We ran LDA on a sheet of Ge1 S1 Se1 [P3m1, #156] (1 monolayer) (remark: doubtful: the gap is so narrow that the bands may be crossed or inverted) and found that its computed smallest direct gap is 0.700 eV. When the Al2 Ga2 O8 Si1 (0 0 1) surface [C2/m, #12] (thickness t = 22.4 Å) is calculated with PBE0, the computed smallest direct gap is 4.220 eV. When the Al1 In2 N5 Sc2 (0 1 0) surface [Imm2, #44] (thickness t = 4.5 Å) is calculated with PBEsol, the computed smallest direct gap is 1.001 eV. We ran r2SCAN on the (0 0 1) surface plane of ferruccite (sodium fluoroborate) [Cmcm, #63] (thickness t = 3.4 Å) and found that its computed smallest direct gap is 8.852 eV.